- trigonal Pt2Al3 (P-3m1, #164): r²SCAN unscreened plasma frequency 5.54 eV, root mean square (RMS) electron velocity on the Fermi surface 10.6 ×10⁵ m/s, product of electrical resistivity ρ and carrier mean free path λ 17.3 ×10⁻¹⁶ Ω m², minimum unscreened plasma frequency 4.31 eV, largest principal value of ωp 6.06 eV, product of resistivity and electron mean free path along the most favourable axis 14.4 ×10⁻¹⁶ Ω m²
- triclinic Au5Ga2Bi2 (P-1, #2): r²SCAN unscreened plasma frequency 4.74 eV, root mean square (RMS) electron velocity on the Fermi surface 7.42 ×10⁵ m/s, product of electrical resistivity ρ and carrier mean free path λ 17.2 ×10⁻¹⁶ Ω m², minimum unscreened plasma frequency 3.65 eV, largest principal value of ωp 5.74 eV, product of resistivity and electron mean free path along the most favourable axis 12.2 ×10⁻¹⁶ Ω m²